DFT results

| Compound | Space group | Case | Theory | Cell length a [Å] | Unit cell dimension b [Å] | c [Å] | Average distance from the dopant site to its 4 nearest neighbors [Å] | Atomic volume change ΔΩ/Ω0 [%] |
|---|---|---|---|---|---|---|---|---|
| GeSi5 | P2/m | substitutional N on the Ge site (N_Ge), substituted fraction x = 1/4 | PBEsol | 5.397 | 3.783 | 11.45 | 2.118 | -4.812 |